First-principles data

Q: What does ωB97M-V//ωB97X-D3(BJ) give for the gas-phase dissociation InCl3(py)⁻ → InCl2(py)⁻ (as loosely held pieces) + Cl (py: pyridine) (remark: not checked against measurements)?
A: The dissociation energy at 0 K is 2.71 eV.

Q: What does ωB97M-V//ωB97X-D3(BJ) give for GeH2(SiH3)⁻(g) → GeH(SiH3)(g) + H⁻(g) (remark: not checked against measurements)?
A: The dissociation energy at 0 K is 3.73 eV.